Computed values

[r2SCAN] Zr6CN4O (C2): density of states N(E) averaged over approximately E_F ± 0.4 eV = 0.292 states/eV per atom, Hill-averaged shear modulus G_H = 145.5 GPa, VRH-averaged elastic modulus E = 363.0 GPa, mixing energy relative to Zr6C5O and Zr6N5O in the C2/m structure = -27.38 meV/atom, Poisson's ratio (Hill) = 0.247, v_L (polycrystal) = 7.803 km/s
[sX-LDA] magnesium titanate (P-1, no. 2), (100)-oriented surface, 10.0 Å thick: E_vac − E_CBM = 1.7 eV